Calculated properties

r2SCAN+rVV10 run on non-crystalline TeO2, reaction Te-O + NH3 → Te-NH2 + H-O of one molecule with one Te-O bond, at one 1.99 Å bond picked as typical, with the attacked Te bonded to 4 O, and the leaving O to 2 Te at an angle of 126° to the bond (remark: barely checked against measurements; a learned potential made the glass; probably about 0.2 eV too low, to judge by coupled cluster on molecules; a higher saddle may lie on the way) finished: transition-state energy (relative to the free gas and the empty glass) = 1.10 eV, activation barrier (from the molecule's lowest state beside the bond) = 1.37 eV
r2SCAN+rVV10 run on borophosphosilicate glass with a 3:2:14 molar ratio of boron to phosphorus to silicon (model composition Si28B6P4O75), reaction Si-O + HBr → Si-Br + H-O of one molecule with one Si-O bond, at one 1.62 Å bond picked for a low transition state, with the attacked Si bonded to 4 O, and the leaving O to 1 B and 1 Si at an angle of 123° to the bond (remark: barely checked against measurements; the glass is a bond-switching model; probably about 0.2 eV too low, to judge by coupled cluster on molecules; a higher saddle may lie on the way) finished: transition-state energy (relative to the free gas and the empty glass) = 0.71 eV, activation barrier (from the molecule's lowest state beside the bond) = 1.05 eV
r2SCAN+rVV10 run on fluorinated bixbyite In2O3(111), with 3.4 F per nm², ligand transfer F* + Ga(NMe2)3 → NMe2* + GaF(NMe2)2, which hands NMe2 to a top In atom (originally bonded to 3 O and 3 F), 1.78 nm² cell (remark: this method missed its lab check on barriers; a higher saddle may lie on the way) finished: transition-state energy (relative to the separated reactants) = -0.88 eV
r2SCAN+rVV10 run on amorphous hydrogenated silicon-rich nitride (SiN:H) with 13 atomic percent hydrogen (simulation cell Si52N56H16), reaction Si-N + HCl → Si-Cl + H-N of one molecule with one Si-N bond, at one 1.71 Å bond picked as typical, with the attacked Si bonded to 4 N, and the leaving N to 3 Si at angles of 105° and 117° to the bond (remark: barely checked against measurements; the glass is a bond-switching model; probably about 0.2 eV too low, to judge by coupled cluster on molecules; the attacked bond doesn't fully break) finished: transition-state energy (relative to the free gas and the empty glass) = 2.25 eV, activation barrier (from the molecule's lowest state beside the bond) = 2.33 eV
HSE06-D3(BJ)//r2SCAN+rVV10 run on GaN(0001) at θ(F) = 0.75 ML with respect to top-layer Ga, ligand transfer F* + AlCl(CH3)2 → CH3* + AlFCl(CH3), which hands CH3 to a top Ga atom (originally bonded to 3 N and 3 F), 1.40 nm² cell (remark: r2SCAN+rVV10 missed its lab check on barriers; a barrierless path may exist; a bond has opened before the start, over an unknown barrier; the polar slab has an unscreened field) finished: transition-state energy (relative to the separated reactants) = -3.18 eV, reverse barrier (from the adsorbed products) = 1.47 eV
PBE0-D3(BJ) on r2SCAN+rVV10 geometries run on amorphous GeSe, reaction Ge-Se + CH3OH → Ge-OCH3 + H-Se of one molecule with one Ge-Se bond, at one 2.36 Å bond picked for a low transition state, with the attacked Ge bonded to 4 Se, and the leaving Se to 2 Ge at an angle of 97° to the bond (remark: barely checked against measurements; a learned potential made the glass; probably about 0.2 eV too low, to judge by coupled cluster on molecules; a higher saddle may lie on the way) finished: transition-state energy (relative to the free gas and the empty glass) = 0.54 eV, activation barrier (from the molecule's lowest state beside the bond) = 1.32 eV
rev-vdW-DF2 on r2SCAN+rVV10 geometries run on amorphous Al3O3N, reaction Al-N + NH3 → Al-NH2 + H-N of one molecule with one Al-N bond, mean over 2 typical bonds (remark: barely checked against measurements; a learned potential made the glass; probably about 0.2 eV too low, to judge by coupled cluster on molecules; the search is unsure in glasses with a metal; the molecule may have easier ways to react; at some sites the attacked bond doesn't fully break; at some sites it includes a lasting rearrangement of the glass) finished: transition-state energy (relative to the free gas and the empty glass) = 3.65 eV
r2SCAN on r2SCAN+rVV10 geometries run on non-crystalline LaAlO3, reaction Al-O + H2O → Al-OH + H-O of one molecule with one Al-O bond, at one 1.71 Å bond picked for a low transition state, with the attacked Al bonded to 4 O, and the leaving O to 1 Al and 2 La at angles of 128° and 130° to the bond (remark: barely checked against measurements; a learned potential made the glass; other bonds change too; probably about 0.2 eV too low, to judge by coupled cluster on molecules; the search is unsure in glasses with a metal; the attacked bond doesn't fully break; includes a lasting rearrangement of the glass) finished: transition-state energy (relative to the free gas and the empty glass) = 0.25 eV
r2SCAN on r2SCAN+rVV10 geometries run on amorphous As2Se3, reaction As-As + H2 → As-H + H-As of one molecule with one As-As bond, at one 2.51 Å bond picked for a low transition state and as typical, with the attacked As bonded to 1 Se and 2 As, and the leaving As to 2 Se and 1 As at angles of 89° and 107° to the bond (remark: barely checked against measurements; a learned potential made the glass; other bonds change too; probably about 0.2 eV too low, to judge by coupled cluster on molecules) finished: transition-state energy (relative to the free gas and the empty glass) = 2.06 eV, activation barrier (from the molecule's lowest state beside the bond) = 1.87 eV
rev-vdW-DF2 on r2SCAN+rVV10 geometries run on a-BN (sp²), reaction B-N + H2 → B-H + H-N of one molecule with one B-N bond, at one 1.51 Å bond picked for a low transition state and for a low product, with the attacked B bonded to 3 N, and the leaving N to 3 B at angles of 105° and 135° to the bond (remark: barely checked against measurements; the glass is a bond-switching model; probably about 0.2 eV too low, to judge by coupled cluster on molecules) finished: transition-state energy (relative to the free gas and the empty glass) = 1.04 eV, activation barrier (from the molecule's lowest state beside the bond) = 0.91 eV
rev-vdW-DF2 on r2SCAN+rVV10 geometries run on hydrogenated amorphous silicon carbonitride (a-SiCN:H, 21 at.% H, Si46N32C26H28 cell), reaction Si-H + H2 → Si-H + H2 of one molecule with one Si-H bond, at one 1.46 Å bond picked as typical, with the attacked Si bonded to 1 H and 3 N, and the leaving H to 1 Si (remark: barely checked against measurements; the glass is a bond-switching model; other bonds change too; this glass's gap and easiest reactions may be those of defects; probably about 0.2 eV too low, to judge by coupled cluster on molecules) finished: transition-state energy (relative to the free gas and the empty glass) = 2.44 eV, activation barrier (from the molecule's lowest state beside the bond) = 2.30 eV
HSE06-D3(BJ)//r2SCAN+rVV10 run on hydroxylated monoclinic HfO2(-111) with 2.3 terminal and 2.3 bridging OH/nm², reaction O-H* + MoCl5 → O-MoCl4* + HCl (first ligand exchange), 1.31 nm² cell (remark: r2SCAN+rVV10 missed its lab check on barriers; a higher saddle may lie on the way; a lower path may exist) finished: transition-state energy (relative to the separated reactants) = -1.90 eV, reverse barrier (from the adsorbed products) = 1.27 eV
PBE0-D3(BJ) on r2SCAN+rVV10 geometries run on amorphous Si42C10O64 cell representing H-free SiOC with 9 at.% C, reaction Si-C + HBr → Si-Br + H-C of one molecule with one Si-C bond, at one 1.85 Å bond picked as typical, with the attacked Si bonded to 3 O and 1 C, and the leaving C to 4 Si at angles of 106°, 114° and 122° to the bond (remark: barely checked against measurements; the glass is a bond-switching model; probably about 0.2 eV too low, to judge by coupled cluster on molecules; the highest of 3 saddles; a higher saddle may lie on the way; the search may have missed a lower form) finished: transition-state energy (relative to the free gas and the empty glass) = 2.59 eV, activation barrier (from the molecule's lowest state beside the bond) = 3.06 eV
r2SCAN+rVV10 run on α-cristobalite SiO2(101) with an F coverage of 4.9 nm⁻², etch step (*O)2SiF2 + F(g) → (*O)SiF3 + *O• (F• breaking the Si-O back bond, from the Si side; once the site has reacted with 1 HF), 1.63 nm² cell (remark: this method missed its lab check on barriers; a barrierless path may exist; a structure isn't fully relaxed; semilocal DFT tends to lower or remove radicals' barriers) finished: transition-state energy (relative to the separated reactants) = -0.31 eV
rev-vdW-DF2 on r2SCAN+rVV10 geometries run on non-crystalline Ta3N5, reaction Ta-N + H2 → Ta-H + H-N of one molecule with one Ta-N bond, at one 2.2 Å bond picked for a low transition state, with the attacked Ta bonded to 6 N, and the leaving N to 4 Ta at angles of 96°, 98° and 160° to the bond (remark: barely checked against measurements; a learned potential made the glass; probably about 0.2 eV too low, to judge by coupled cluster on molecules; the search is unsure in glasses with a metal; the attacked bond doesn't fully break) finished: transition-state energy (relative to the free gas and the empty glass) = 0.91 eV, activation barrier (from the molecule's lowest state beside the bond) = 0.34 eV
RPBE//r2SCAN+rVV10 run on Ge(111) with one H on each top Ge atom, etch step (*Ge)GeCl3 + Cl(g) → *Ge• + GeCl4(g) (Cl• breaking the last Ge-Ge back bond), 1.25 nm² cell (remark: r2SCAN+rVV10 missed its lab check on barriers; a barrierless path may exist; any barrier to the etchant's arrival is left out; its electronic state is in doubt; semilocal DFT tends to lower or remove radicals' barriers; the saddle covers only a later part of the step; without the halogen atom's spin-orbit coupling) finished: transition-state energy (relative to the separated reactants) = -1.25 eV
PBE0-D3(BJ) on r2SCAN+rVV10 geometries run on hydrogenated amorphous silicon, with 10% H (modelled as H12Si108), reaction Si-Si + HBr → Si-Br + H-Si of one molecule with one Si-Si bond, at one 2.43 Å bond picked for a low transition state, with the attacked Si bonded to 4 Si, and the leaving Si to 4 Si at angles of 94°, 104° and 126° to the bond (remark: barely checked against measurements; a learned potential made the glass; some cells of the glass have a lower form; probably about 0.2 eV too low, to judge by coupled cluster on molecules) finished: transition-state energy (relative to the free gas and the empty glass) = -0.07 eV
r2SCAN+rVV10 run on amorphous Nb2O5, reaction Nb-O + H2 → Nb-H + H-O of one molecule with one Nb-O bond, at one 3.99 Å bond picked for a low transition state, with the attacked Nb bonded to 6 O, and the leaving O to 2 Nb at angles of 55° and 167° to the bond (remark: barely checked against measurements; a learned potential made the glass; other bonds change too; probably about 0.2 eV too low, to judge by coupled cluster on molecules; the search is unsure in glasses with a metal; reducing the cations instead may be far more favourable; the attacked bond doesn't fully break; counted from a lower form of the glass) finished: transition-state energy (relative to the free gas and the empty glass) = 0.63 eV
PBE0-D3(BJ) on r2SCAN+rVV10 geometries run on organosilicate glass (SiCOH) with one methyl group to each Si (modelled as Si22C22O33H66), reaction Si-CH3 + CH3OH → Si-OCH3 + CH4 of one molecule with one Si-CH3 bond, at one 1.84 Å bond picked as typical, with the attacked Si bonded to 3 O and 1 C, and the leaving C to 3 H and 1 Si at angles of 110°, 111° and 113° to the bond (remark: barely checked against measurements; the glass is a bond-switching model; probably about 0.2 eV too low, to judge by coupled cluster on molecules) finished: transition-state energy (relative to the free gas and the empty glass) = 2.06 eV, activation barrier (from the molecule's lowest state beside the bond) = 2.26 eV
PBE0-D3(BJ) on r2SCAN+rVV10 geometries run on methylated silica glass (SiCOH) with three Si atoms per methyl group (simulation cell Si30C10O55H30), reaction Si-CH3 + H2S → Si-SH + CH4 of one molecule with one Si-CH3 bond, at one 1.84 Å bond picked for a low transition state, with the attacked Si bonded to 3 O and 1 C, and the leaving C to 3 H and 1 Si at angles of 109°, 111° and 112° to the bond (remark: barely checked against measurements; the glass is a bond-switching model; probably about 0.2 eV too low, to judge by coupled cluster on molecules) finished: transition-state energy (relative to the free gas and the empty glass) = 2.02 eV, activation barrier (from the molecule's lowest state beside the bond) = 2.50 eV
r2SCAN on r2SCAN+rVV10 geometries run on amorphous SiOCN with 11% H (modelled as Si40O40N18C10H14), reaction Si-N + CH3OH → Si-OCH3 + H-N of one molecule with one Si-N bond, at one 1.78 Å bond picked as typical, with the attacked Si bonded to 1 O, 2 N and 1 C, and the leaving N to 3 Si at angles of 109° and 126° to the bond (remark: barely checked against measurements; the glass is a bond-switching model; probably about 0.2 eV too low, to judge by coupled cluster on molecules; the attacked bond doesn't fully break; a higher saddle may lie on the way) finished: transition-state energy (relative to the free gas and the empty glass) = 2.48 eV, activation barrier (from the molecule's lowest state beside the bond) = 2.31 eV